Calculated properties

With r2SCAN+rVV10, we obtain for Bi₂La₄SbSe (P2/m) an electric field gradient (EFG) V_zz at antimony nuclei of 1.75 ×10²¹ V/m², a Sb quadrupolar asymmetry parameter η_Q of 0.72, a modulus of the antimony nuclear quadrupole coupling e²Qq/h of 23.0 MHz, a highest nuclear quadrupole resonance frequency of antimony of 6.36 MHz, an electric field gradient (EFG) V_zz at selenium nuclei of 1.73 ×10²¹ V/m² and a Se quadrupolar asymmetry parameter η_Q of 0.28. With r²SCAN, we obtain for NaO₄VZn (I-4) an electric field gradient (EFG) V_zz at oxygen nuclei of 3.68 ×10²¹ V/m², an O quadrupolar asymmetry parameter η_Q of 0.46, a modulus of the oxygen nuclear quadrupole coupling e²Qq/h of 2.28 MHz and a highest nuclear quadrupole resonance frequency of oxygen of 0.659 MHz. With r²SCAN, we obtain for Y5AsS4 (Immm) an electric field gradient (EFG) V_zz at arsenic nuclei of 0.94 ×10²¹ V/m², an As quadrupolar asymmetry parameter η_Q of 0.11, a modulus of the arsenic nuclear quadrupole coupling e²Qq/h of 7.10 MHz and a highest nuclear quadrupole resonance frequency of arsenic of 3.56 MHz. Calculations on C₄Hf₃Ti (Pm-3m) with r²SCAN yield an electric field gradient (EFG) V_zz at hafnium nuclei of -3.65 ×10²¹ V/m², a Hf quadrupolar asymmetry parameter η_Q of 0.00, a modulus of the hafnium nuclear quadrupole coupling e²Qq/h of 297 MHz, a highest nuclear quadrupole resonance frequency of hafnium of 63.7 MHz and an electric field gradient (EFG) V_zz at titanium nuclei of 0.00 ×10²¹ V/m². With r²SCAN, we obtain for SrCa2 (I4/mmm) an electric field gradient (EFG) V_zz at strontium nuclei of -1.09 ×10²¹ V/m², a Sr quadrupolar asymmetry parameter η_Q of 0.00, a modulus of the strontium nuclear quadrupole coupling e²Qq/h of 8.02 MHz, a highest nuclear quadrupole resonance frequency of strontium of 1.34 MHz, an electric field gradient (EFG) V_zz at calcium nuclei of 0.10 ×10²¹ V/m² and a Ca quadrupolar asymmetry parameter η_Q of 0.00. Calculations on Nb3CrB7 (Cmcm) with r²SCAN yield an electric field gradient (EFG) V_zz at chromium nuclei of -1.82 ×10²¹ V/m², a Cr quadrupolar asymmetry parameter η_Q of 0.03, a modulus of the chromium nuclear quadrupole coupling e²Qq/h of 6.59 MHz and a highest nuclear quadrupole resonance frequency of chromium of 3.30 MHz. With r²SCAN, we obtain for Hf₂MnSb₅Zr₈ (I422) an electric field gradient (EFG) V_zz at hafnium nuclei of 2.66 ×10²¹ V/m², a Hf quadrupolar asymmetry parameter η_Q of 0.84, a modulus of the hafnium nuclear quadrupole coupling e²Qq/h of 217 MHz, a highest nuclear quadrupole resonance frequency of hafnium of 43.0 MHz, an electric field gradient (EFG) V_zz at zirconium nuclei of -4.55 ×10²¹ V/m² and a Zr quadrupolar asymmetry parameter η_Q of 0.40. Calculations on CsS₃SnTl (P-1) with r2SCAN+rVV10 yield an electric field gradient (EFG) V_zz at cesium nuclei of 4.81 ×10²¹ V/m², a Cs quadrupolar asymmetry parameter η_Q of 0.27, a modulus of the cesium nuclear quadrupole coupling e²Qq/h of 0.399 MHz, a highest nuclear quadrupole resonance frequency of cesium of 0.085 MHz, an electric field gradient (EFG) V_zz at thallium nuclei of -8.80 ×10²¹ V/m² and a Tl quadrupolar asymmetry parameter η_Q of 0.23. Calculations on Au₄CuIn₂La (R-3m) with r²SCAN yield an electric field gradient (EFG) V_zz at lanthanum nuclei of 1.54 ×10²¹ V/m², a La quadrupolar asymmetry parameter η_Q of 0.00, a modulus of the lanthanum nuclear quadrupole coupling e²Qq/h of 7.68 MHz, a highest nuclear quadrupole resonance frequency of lanthanum of 1.65 MHz, an electric field gradient (EFG) V_zz at copper nuclei of 1.54 ×10²¹ V/m² and a Cu quadrupolar asymmetry parameter η_Q of 0.00. With r²SCAN, we obtain for BaCaPt₂Sn₂ (P-3m1) an electric field gradient (EFG) V_zz at barium nuclei of -7.12 ×10²¹ V/m², a Ba quadrupolar asymmetry parameter η_Q of 0.00, a modulus of the barium nuclear quadrupole coupling e²Qq/h of 40.6 MHz, a highest nuclear quadrupole resonance frequency of barium of 20.3 MHz, an electric field gradient (EFG) V_zz at calcium nuclei of 1.40 ×10²¹ V/m² and a Ca quadrupolar asymmetry parameter η_Q of 0.00. With r²SCAN, we obtain for F₁₂K₂ScZn₃ (R-3m) an electric field gradient (EFG) V_zz at potassium nuclei of 0.23 ×10²¹ V/m², a K quadrupolar asymmetry parameter η_Q of 0.00, a modulus of the potassium nuclear quadrupole coupling e²Qq/h of 0.340 MHz, a highest nuclear quadrupole resonance frequency of potassium of 0.170 MHz, an electric field gradient (EFG) V_zz at zinc nuclei of -3.77 ×10²¹ V/m² and a Zn quadrupolar asymmetry parameter η_Q of 0.49. Calculations on Ca2LaSi4 (Immm) with r²SCAN yield an electric field gradient (EFG) V_zz at calcium nuclei of 0.39 ×10²¹ V/m², a Ca quadrupolar asymmetry parameter η_Q of 0.61, a modulus of the calcium nuclear quadrupole coupling e²Qq/h of 0.381 MHz, a highest nuclear quadrupole resonance frequency of calcium of 0.079 MHz, an electric field gradient (EFG) V_zz at lanthanum nuclei of -4.58 ×10²¹ V/m² and a La quadrupolar asymmetry parameter η_Q of 0.51. Calculations on Bi₄Ca₈H₂O (I4/mmm) with r2SCAN+rVV10 yield an electric field gradient (EFG) V_zz at oxygen nuclei of 3.47 ×10²¹ V/m², an O quadrupolar asymmetry parameter η_Q of 0.00, a modulus of the oxygen nuclear quadrupole coupling e²Qq/h of 2.15 MHz, a highest nuclear quadrupole resonance frequency of oxygen of 0.644 MHz and an electric field gradient (EFG) V_zz at hydrogen nuclei of 0.00 ×10²¹ V/m². With r2SCAN+U, we obtain for Ca3PuO6 (R-3) an electric field gradient (EFG) V_zz at calcium nuclei of -2.29 ×10²¹ V/m², a Ca quadrupolar asymmetry parameter η_Q of 0.22, a modulus of the calcium nuclear quadrupole coupling e²Qq/h of 2.26 MHz and a highest nuclear quadrupole resonance frequency of calcium of 0.483 MHz. Calculations on NaAg2TcF8 (P2/m) with r2SCAN+rVV10 yield an electric field gradient (EFG) V_zz at technetium nuclei of 6.18 ×10²¹ V/m², a Tc quadrupolar asymmetry parameter η_Q of 0.39, a modulus of the technetium nuclear quadrupole coupling e²Qq/h of 19.3 MHz and a highest nuclear quadrupole resonance frequency of technetium of 3.17 MHz. With r²SCAN, we obtain for NaP₂RhTc (I-4m2) an electric field gradient (EFG) V_zz at sodium nuclei of -0.72 ×10²¹ V/m², a Na quadrupolar asymmetry parameter η_Q of 0.00, a modulus of the sodium nuclear quadrupole coupling e²Qq/h of 1.81 MHz, a highest nuclear quadrupole resonance frequency of sodium of 0.904 MHz, an electric field gradient (EFG) V_zz at technetium nuclei of 4.15 ×10²¹ V/m² and a Tc quadrupolar asymmetry parameter η_Q of 0.00. With r2SCAN+rVV10, we obtain for C₂₄H₂₄I₆N₁₂O₂ (P-1) an electric field gradient (EFG) V_zz at oxygen nuclei of -11.3 ×10²¹ V/m², an O quadrupolar asymmetry parameter η_Q of 0.11, a modulus of the oxygen nuclear quadrupole coupling e²Qq/h of 6.98 MHz and a highest nuclear quadrupole resonance frequency of oxygen of 2.09 MHz. With r2SCAN+rVV10, we obtain for AlCsPbTe₃ (Cmcm) an electric field gradient (EFG) V_zz at cesium nuclei of 3.21 ×10²¹ V/m², a Cs quadrupolar asymmetry parameter η_Q of 0.45, a modulus of the cesium nuclear quadrupole coupling e²Qq/h of 0.266 MHz, a highest nuclear quadrupole resonance frequency of cesium of 0.056 MHz, an electric field gradient (EFG) V_zz at lead nuclei of 9.15 ×10²¹ V/m² and a Pb quadrupolar asymmetry parameter η_Q of 0.08. With r²SCAN, we obtain for Na4Ga3Ge3O12I (P-43n) an electric field gradient (EFG) V_zz at sodium nuclei of 0.53 ×10²¹ V/m², a Na quadrupolar asymmetry parameter η_Q of 0.00, a modulus of the sodium nuclear quadrupole coupling e²Qq/h of 1.34 MHz, a highest nuclear quadrupole resonance frequency of sodium of 0.668 MHz, an electric field gradient (EFG) V_zz at gallium nuclei of -0.10 ×10²¹ V/m² and a Ga quadrupolar asymmetry parameter η_Q of 0.00. Calculations on peretaite (CaSb₄O₄(SO₄)₂(OH)₂·2H₂O) with r2SCAN+rVV10 yield an electric field gradient (EFG) V_zz at calcium nuclei of -0.79 ×10²¹ V/m², a Ca quadrupolar asymmetry parameter η_Q of 0.68, a modulus of the calcium nuclear quadrupole coupling e²Qq/h of 0.781 MHz, a highest nuclear quadrupole resonance frequency of calcium of 0.159 MHz, an electric field gradient (EFG) V_zz at sulfur nuclei of 0.65 ×10²¹ V/m² and a S quadrupolar asymmetry parameter η_Q of 0.32. With r²SCAN, we obtain for Ca2Ga3Al5 (P-4m2) an electric field gradient (EFG) V_zz at calcium nuclei of 0.84 ×10²¹ V/m², a Ca quadrupolar asymmetry parameter η_Q of 0.30, a modulus of the calcium nuclear quadrupole coupling e²Qq/h of 0.831 MHz and a highest nuclear quadrupole resonance frequency of calcium of 0.176 MHz. With r²SCAN, we obtain for Ca₂CrN₃ (C2/c) an electric field gradient (EFG) V_zz at chromium nuclei of 3.89 ×10²¹ V/m², a Cr quadrupolar asymmetry parameter η_Q of 0.36, a modulus of the chromium nuclear quadrupole coupling e²Qq/h of 14.1 MHz and a highest nuclear quadrupole resonance frequency of chromium of 7.21 MHz. Calculations on LaPd₄Sb (Cmmm) with r²SCAN yield an electric field gradient (EFG) V_zz at lanthanum nuclei of 9.56 ×10²¹ V/m², a La quadrupolar asymmetry parameter η_Q of 0.22, a modulus of the lanthanum nuclear quadrupole coupling e²Qq/h of 47.6 MHz, a highest nuclear quadrupole resonance frequency of lanthanum of 10.2 MHz, an electric field gradient (EFG) V_zz at antimony nuclei of -5.33 ×10²¹ V/m² and a Sb quadrupolar asymmetry parameter η_Q of 0.65. With r2SCAN+rVV10, we obtain for AsKSe₃Tl (Pmmn) an electric field gradient (EFG) V_zz at arsenic nuclei of 10.4 ×10²¹ V/m², an As quadrupolar asymmetry parameter η_Q of 0.55, a modulus of the arsenic nuclear quadrupole coupling e²Qq/h of 78.2 MHz and a highest nuclear quadrupole resonance frequency of arsenic of 41.1 MHz. Calculations on CaMgAuGa (Cmc21) with r²SCAN yield an electric field gradient (EFG) V_zz at calcium nuclei of 2.61 ×10²¹ V/m², a Ca quadrupolar asymmetry parameter η_Q of 0.60, a modulus of the calcium nuclear quadrupole coupling e²Qq/h of 2.58 MHz, a highest nuclear quadrupole resonance frequency of calcium of 0.532 MHz, an electric field gradient (EFG) V_zz at magnesium nuclei of 0.99 ×10²¹ V/m² and a Mg quadrupolar asymmetry parameter η_Q of 0.43. With r²SCAN, we obtain for AsCu₄Ge₃La₂ (P4mm) an electric field gradient (EFG) V_zz at arsenic nuclei of 12.8 ×10²¹ V/m², an As quadrupolar asymmetry parameter η_Q of 0.00, a modulus of the arsenic nuclear quadrupole coupling e²Qq/h of 96.3 MHz and a highest nuclear quadrupole resonance frequency of arsenic of 48.2 MHz. Calculations on C₆H₅Br₃Se (C2/c) with r2SCAN+rVV10 yield an electric field gradient (EFG) V_zz at selenium nuclei of -27.4 ×10²¹ V/m² and a Se quadrupolar asymmetry parameter η_Q of 0.29. Calculations on Ag₂BeSe₄Sn (I-4) with r2SCAN+rVV10 yield an electric field gradient (EFG) V_zz at beryllium nuclei of 0.023 ×10²¹ V/m², a Be quadrupolar asymmetry parameter η_Q of 0.00, a modulus of the beryllium nuclear quadrupole coupling e²Qq/h of 0.030 MHz, a highest nuclear quadrupole resonance frequency of beryllium of 0.015 MHz, an electric field gradient (EFG) V_zz at tin nuclei of -1.00 ×10²¹ V/m² and a Sn quadrupolar asymmetry parameter η_Q of 0.00. Calculations on INaO₃ (Pnma) with r²SCAN yield an electric field gradient (EFG) V_zz at sodium nuclei of 0.65 ×10²¹ V/m², a Na quadrupolar asymmetry parameter η_Q of 0.45, a modulus of the sodium nuclear quadrupole coupling e²Qq/h of 1.63 MHz, a highest nuclear quadrupole resonance frequency of sodium of 0.842 MHz, an electric field gradient (EFG) V_zz at iodine nuclei of -54.0 ×10²¹ V/m² and an I quadrupolar asymmetry parameter η_Q of 0.07. With r²SCAN, we obtain for Co₃Ga₄Mg₂ (Fmmm) an electric field gradient (EFG) V_zz at magnesium nuclei of 0.36 ×10²¹ V/m², a Mg quadrupolar asymmetry parameter η_Q of 0.75, a modulus of the magnesium nuclear quadrupole coupling e²Qq/h of 1.72 MHz, a highest nuclear quadrupole resonance frequency of magnesium of 0.475 MHz, an electric field gradient (EFG) V_zz at gallium nuclei of -8.83 ×10²¹ V/m² and a Ga quadrupolar asymmetry parameter η_Q of 0.62. Calculations on olivine LiNiO₄P with r2SCAN+U yield an electric field gradient (EFG) V_zz at lithium nuclei of -0.073 ×10²¹ V/m², a Li quadrupolar asymmetry parameter η_Q of 0.59, a modulus of the lithium nuclear quadrupole coupling e²Qq/h of 0.071 MHz, a highest nuclear quadrupole resonance frequency of lithium of 0.037 MHz, an electric field gradient (EFG) V_zz at nickel nuclei of -1.06 ×10²¹ V/m² and a Ni quadrupolar asymmetry parameter η_Q of 0.17. With r²SCAN, we obtain for ClCrLaO₄ (C2/m) an electric field gradient (EFG) V_zz at lanthanum nuclei of 0.70 ×10²¹ V/m², a La quadrupolar asymmetry parameter η_Q of 0.59, a modulus of the lanthanum nuclear quadrupole coupling e²Qq/h of 3.50 MHz, a highest nuclear quadrupole resonance frequency of lanthanum of 0.723 MHz, an electric field gradient (EFG) V_zz at chromium nuclei of 3.32 ×10²¹ V/m² and a Cr quadrupolar asymmetry parameter η_Q of 0.31.